{"compound": "gold scandium oxide AuScO₂", "space_group": "R-3m, no. 166", "method": "GGA-PBEsol", "remark": "doubtful", "orientationally averaged effective hole mass (harmonic average) [m0]": 0.341}
{"compound": "titanium platinum tin silicide Ti₃Pt₃SnSi₂", "space_group": "Imm2, no. 44", "method": "GGA-PBEsol", "orientationally averaged effective hole mass (harmonic average) [m0]": 0.740, "modulus of rigidity (Hill average) [GPa]": 69.77, "Hill-averaged Young's modulus [GPa]": 183.8, "Poisson's ratio (Voigt–Reuss–Hill average)": 0.318, "longitudinal sound speed in the polycrystalline material [km s⁻¹]": 5.237}
{"compound": "CsRbS", "space_group": "F-43m", "method": "HSE", "remark": "doubtful", "orientationally averaged effective hole mass (harmonic average) [m0]": 2.314}
{"compound": "Na₂InAsI₆", "space_group": "R3, no. 146", "method": "TASK", "orientationally averaged effective hole mass (harmonic average) [m0]": 0.267}
{"compound": "SrCaPb₂TeSe₃", "space_group": "Pm, no. 6", "method": "LDA", "orientationally averaged effective hole mass (harmonic average) [m0]": 0.258}
{"compound": "InAl₃SbAs₃", "space_group": "Pm, no. 6", "method": "LDA", "orientationally averaged effective hole mass (harmonic average) [m0]": 0.180}
{"compound": "GaAl₄As₄Sb", "space_group": "I-4m2, no. 119", "method": "GGA-PBEsol", "orientationally averaged effective hole mass (harmonic average) [m0]": 0.191, "modulus of rigidity (Hill average) [GPa]": 37.22, "Hill-averaged Young's modulus [GPa]": 94.23, "single-crystal elastic constant C11 [GPa]": 124.5, "single-crystal elastic constant C12 [GPa]": 27.04}
{"compound": "Pb₃ZnSe₂Te₂", "space_group": "Amm2, no. 38", "method": "r²SCAN", "remark": "doubtful", "orientationally averaged effective hole mass (harmonic average) [m0]": 0.901}
{"compound": "magnesium antimonide MgSb₂", "space_group": "Pna2₁, no. 33", "method": "HLE17", "remark": "doubtful", "orientationally averaged effective hole mass (harmonic average) [m0]": 0.862}
{"compound": "Na₄Pt₂S₂TeSe", "space_group": "Cm, no. 8", "method": "GGA-PBEsol", "orientationally averaged effective hole mass (harmonic average) [m0]": 0.875}
{"compound": "AgY2AsTe2", "space_group": "I-4m2", "method": "r²SCAN", "orientationally averaged effective hole mass (harmonic average) [m0]": 0.693}
{"compound": "beryllium zinc telluride BeZnTe₂", "space_group": "Cm, no. 8", "method": "GGA-PBEsol", "orientationally averaged effective hole mass (harmonic average) [m0]": 0.274, "modulus of rigidity (Hill average) [GPa]": 31.11, "Hill-averaged Young's modulus [GPa]": 78.53, "frequency of the highest optical mode at Γ in the computed cell [1/cm]": 470.2, "Poisson's ratio (Voigt–Reuss–Hill average)": 0.262, "longitudinal sound speed in the polycrystalline material [km s⁻¹]": 4.184}